Relaxed structures from a DFT study of an ordered monolayer of the thiol C11H22S (R-SH → RS* + H*, R = undec-10-enyl, H* on a surface anion) on bare Cu2O(111)

They can include metastable forms, forms that only their symmetry keeps from distorting, and reference structures, such as a clean host or a free molecule. Many lattices were held, and may come from another functional. Learned potentials proposed many of the starting structures, and made any amorphous part.

A slab (33 C, 32 Cu, 66 H, 16 O and 3 S atoms), relaxed in rev-vdW-DF2 with the first 24 atoms held:
150
Lattice="0 10.3618 0 -5.9824 0 0 0 0 42" pbc="T T F"
O -2.482 1.739 1
O -5.474 6.92 1
Cu -1.04 2.603 1.627
Cu -4.031 7.784 1.627
Cu -2.604 0.077 1.687
Cu -3.858 2.662 1.716
Cu -5.595 5.258 1.687
Cu -0.867 7.843 1.716
O -5.477 3.472 2.111
O -2.486 8.653 2.111
Cu -2.011 4.684 2.224
Cu -5.002 9.865 2.224
O -0.15 0.395 3.472
O -3.141 5.576 3.472
Cu -5.933 3.676 3.914
Cu -2.941 8.857 3.914
Cu -4.649 1.229 4.211
Cu -1.657 1.218 4.158
Cu -4.649 6.399 4.158
Cu -1.658 6.41 4.211
Cu -3.211 3.872 4.253
Cu -0.219 9.053 4.253
O -3.14 2.11 4.836
O -0.149 7.291 4.836
O -0.263 3.833 5.757
O -3.22 9.016 5.766
Cu -4.753 4.721 6.443
Cu -3.237 7.251 6.356
Cu -4.71 9.913 6.437
Cu -1.699 9.906 6.41
Cu -0.253 2.101 6.454
Cu -1.755 4.672 6.51
Cu -3.284 2.145 6.709
Cu -0.327 7.253 6.7
O -0.217 0.383 7.177
O -3.257 5.576 7.167
H -2.897 8.527 8.163
O -3.442 2.178 8.555
O -0.451 7.182 8.592
Cu -3.14 0.364 8.808
Cu -0.256 5.298 8.787
Cu -1.695 2.811 8.862
H -5.16 3.074 8.893
H -1.278 7.617 8.928
Cu -3.529 5.837 8.993
Cu -5.912 10.354 8.991
O -2.912 8.863 9.094
O -5.963 3.523 9.272
Cu -4.768 8.062 9.698
Cu -1.429 0.924 10.749
Cu -3.195 4.158 10.801
S -5.959 9.593 11.021
S -4.003 6.221 11.066
H -1.606 6.634 11.377
H -3.657 10.212 11.453
H -5.8 3.193 11.78
H -2.59 8.045 11.815
S -2.184 2.611 11.926
C -2.512 6.951 11.918
C -4.602 0.027 12
H -4.77 1.114 12.018
C -0.619 3.425 12.499
H -0.765 4.516 12.466
H -2.497 5.413 13.44
C -2.464 6.517 13.38
H -4.477 8.708 13.357
C -4.534 9.812 13.409
H -0.313 6.713 13.533
H -2.404 10.117 13.616
H -0.214 1.855 13.924
C -0.313 2.958 13.913
H -4.153 3.315 13.925
H -3.372 6.873 13.904
H -1.203 8.149 14.045
H -5.471 10.046 13.952
C -1.213 7.044 14.09
C -3.33 0.013 14.169
H -3.375 1.117 14.151
C -5.045 3.594 14.519
H -5.12 4.697 14.457
H -1.185 3.184 14.557
C -1.11 6.589 15.547
H -1.102 5.482 15.59
C -3.208 9.9 15.614
H -4.947 6.819 15.708
H -3.147 8.796 15.65
H -1.076 10.233 15.75
H -4.809 2.064 16.029
C -4.864 3.169 15.974
H -2.725 3.467 16.101
H -2.018 6.904 16.098
H -5.864 8.246 16.2
H -4.126 10.171 16.173
C -1.991 0.147 16.312
H -2.053 1.252 16.254
C -5.855 7.14 16.257
H -5.77 3.45 16.548
H -3.677 4.872 16.589
C -3.637 3.768 16.654
C -5.736 6.712 17.72
H -5.724 5.607 17.784
H -1.785 8.983 17.835
C -1.831 10.087 17.771
H -5.676 0.017 17.864
H -3.591 6.945 17.858
C -3.51 3.343 18.115
H -3.492 2.238 18.175
H -2.735 0.023 18.338
H -1.367 3.575 18.272
H -0.658 7.036 18.271
H -4.502 8.382 18.33
C -0.593 0.326 18.435
H -0.631 1.43 18.356
C -4.494 7.278 18.409
H -4.419 3.659 18.665
H -2.28 5.013 18.73
C -2.275 3.91 18.811
H -4.254 0.053 19.849
C -4.356 6.875 19.878
H -2.21 6.989 19.902
C -0.413 10.287 19.899
H -4.393 5.772 19.963
H -0.44 9.184 19.988
C -2.168 3.505 20.281
H -5.025 1.545 20.404
H -2.209 2.402 20.365
H -0.023 3.618 20.366
H -2.994 8.485 20.43
H -1.263 0.299 20.503
C -5.075 0.444 20.484
H -5.221 7.252 20.457
C -3.053 7.385 20.507
H -3.048 3.882 20.837
C -0.883 4.016 20.945
H -0.824 5.117 20.87
C -4.833 0.024 21.902
C -2.863 6.967 21.935
H -4.984 9.32 22.121
H -3.044 5.906 22.157
C -0.75 3.596 22.378
H -0.889 2.525 22.578
H -4.271 1.905 22.716
H -2.297 8.843 22.753
C -4.433 0.836 22.885
C -2.482 7.779 22.925
H -0.33 5.492 23.234
C -0.474 4.42 23.393
H -4.255 0.463 23.896
H -2.345 7.408 23.943
H -0.379 4.052 24.417
